Simulation summary

crystal  symmetry  method  remark  result
W8Al  Immm, orthorhombic  DFT (PBEsol)  doubtful: it relaxed to a cell whose proportions differ from the given one's by over 8%  density of states N(E) averaged over approximately E_F ± 0.2 eV 0.539 states/eV per atom
Pd2AsTe  P-6m2  OFR2  -  density of states N(E) averaged over approximately E_F ± 0.2 eV 0.539 states/eV per atom; ⟨v_F⟩ 5.759 10⁵ m/s